DFT results

- Sn3Te2S4, freestanding sheet: LDA electron affinity 5.34 eV
- Ti2MoGe6 (C222), (001) face, slab thickness = 6.7 Å: PBEsol density of states within about 0.2 eV of the Fermi energy 0.969 states/eV per atom
- Sc2Pd8Te (P4/mmm), selenium on the tellurium site, 1 of 4 replaced: r²SCAN+D3(BJ)+SOC density of states within about 0.4 eV of the Fermi energy 0.305 states/eV per atom
- SrMgAu (Pnma), (010) face, slab thickness = 4.5 Å: HSE06 calculated bandgap energy 0.00 eV